First-principles data

r²SCAN with HSE06 band edges gives a hydrogen vacancy defect (Vac_H) in HILi2O in Pnma a zero-phonon line (ZPL) for electron capture at q = 0 of 3.13 eV, a relaxation energy for electron capture in charge state 0 of 1.01 eV, a mean energy of the phonons coupled to electron capture by a center of charge 0 of 58 meV, a classical activation energy for non-radiative electron capture by a centre of charge 0 of 1.12 eV, a peak photon energy emitted if electron capture by the 0 charge state is radiative of 2.12 eV and a 300 K emission peak width (FWHM) for capture of a CBM electron by the 0 charge state of 0.63 eV.
r²SCAN with HSE06 band edges gives aluminum substituting for magnesium (Al_Mg) in Cd3MgO4 in Pmmm (at the chemical potential limit most favorable to the defect) (remark: further charges may be stable) a formation energy for EF in the middle of the band gap of -0.63 eV.
r²SCAN with HSE06 band edges predicts that tin substituting for indium (Sn_In) in Al3As4In in P-43m (at the chemical potential limit most favorable to the defect) has a formation energy for EF in the middle of the band gap of 0.17 eV.
r2SCAN predicts that the (010) surface of PbTiO3 in P2/c (ending in Pb over 2 O and Ti) has a tensile surface stress τ averaged over in-plane directions of 0.3 N/m.
HSE06 predicts that Be on Ga's site next to a vacancy of Ga in CuAu-I ordered InGaAs2 in P-4m2 (an ordered alloy) (remark: Be_Ga–v_Ga(-1) can rearrange into a lower defect; Be_Ga–v_Ga can rearrange into a lower defect; v_Ga can rearrange into a lower defect) has an Eb (> 0 is attractive) for Be_Ga′ + Vac_Ga′ + h⁺ -> (Be_Ga–Vac_Ga)′ of 0.09 eV.
r²SCAN+rVV10 gives a (111) slab of SbTm in Fm-3m (a half layer of Sb termination above Tm) a tensile surface stress τ averaged over in-plane directions of -0.1 N/m.
r2SCAN predicts that a (122) slab of Cu5Na2O14Si4 in P-1 (O (out of SiO) termination above O, Si, Si (out of SiO) and O) has a local moment on the copper atoms nearest the surface of 0.62 μ_B.
PBE0 predicts that a hydrogen–strontium defect pair (H_i–Sr_La) in A-type La2O3 has an Eb (> 0 is attractive) for Sr_La′ + H_i^{•} -> (Sr_La–H_i)^{×} of 0.27 eV and an Eb (> 0 is attractive) for Sr_La′ + H_i′ -> (Sr_La–H_i)′′ of -0.08 eV.
r²SCAN+rVV10 gives a small hole polaron in HfS3 in P2_1/m (remark: no self-trapped carrier was found) a trapping energy of 0.00 eV.
r²SCAN with HSE06 band edges predicts that Si vacancy in Be2GeSiAs4 in I-4 (in the growth that favours it most) has a defect formation energy ΔHD,q (q = +2, EF = EV) of 1.98 eV, a defect formation energy ΔHD,q (q = +1, EF = EV) of 1.84 eV, a defect formation energy ΔHD,q (q = 0, EF = EV) of 1.96 eV, a defect formation energy ΔHD,q (q = -1, EF = EV) of 3.82 eV, a defect formation energy ΔHD,q (q = -2, EF = EV) of 4.82 eV and a defect formation energy ΔHD,q (q = -3, EF = EV) of 6.17 eV.
r²SCAN with HSE06 band edges gives interstitial H in AgScS2 in P-3m1 an ε(+1/-1) − Ev of 1.36 eV and an Ec − ε(+1/-1) of 0.58 eV.
r2SCAN predicts that a (0001) slab of Ru7Ta in P-6m2 (TaRu3 termination above 4 Ru) has a work function Φ of 4.75 eV.
r2SCAN predicts that a (001) slab of PRu2 in Pnma (Ru termination above P) has an out-of-plane displacement of outer ruthenium atoms (positive away from the slab centre) of -0.15 Å.
r2SCAN gives a (211) slab of As2Ni4Y in P4_2/mnm (Ni termination above NiAs) a specific surface energy of 1.40 J/m².
r2SCAN gives PPtY in P-6m2 an average volume per atom of 19.0 Å³ per atom.
r²SCAN+U gives a (100) slab of perovskite CrO3Tl (2 O termination above TlO) a specific surface energy of 1.41 J/m².